Crystal; System; Method; Remark; QCC C_Q for In-115 [MHz]
amorphous InGaZnO₄ generated with a cooling rate of 270 K/ps; "In atom (bonded to 5 O; 3.62 Å from the defect) at an O vacancy holding two H (charge 0; as two H on metals; the missing O was bonded to 2 Ga and 1 Zn; nearest metals Zn at 1.8 Å, Ga at 2.0 Å, Ga at 2.2 Å, In at 3.6 Å and Zn at 3.7 Å)"; HSE06 on r²SCAN geometries; "such values missed their lab check, which had only other elements; a learned potential made the glass; includes a lasting rearrangement of the glass"; -260